isolated B adatom on W(110) / PBEsol (remark: the same calculation in r2SCAN+rVV10 missed its lab check on barriers) / hopping diffusion barrier in the easiest direction: 1.189 eV
isolated Fe adatom on Ta(100) / r2SCAN+rVV10 (remark: this method missed its lab check on barriers; functionals disagree on its spin) / hopping diffusion barrier in the easiest direction: 1.269 eV
isolated Pd adatom on Ag(100) / PBEsol (remark: the same calculation in r2SCAN+rVV10 missed its lab check on barriers) / hopping diffusion barrier in the easiest direction: 0.880 eV / barrier for exchange with a surface atom: 0.660 eV
a single B adatom on Pd(111) / r2SCAN+rVV10 (remark: this method missed its lab check on barriers; the slab's magnetism may be an artefact) / hopping diffusion barrier in the easiest direction: 0.394 eV